Computed values

Compound  Symmetry  Case  Functional  Density of states within about 0.4 eV of the Fermi energy [states/eV per atom]
tetragonal ScZrS  No. 129  neutral Sc-on-S antisite (Sc<sub>S</sub>), 24-atom supercell  LDA  0.885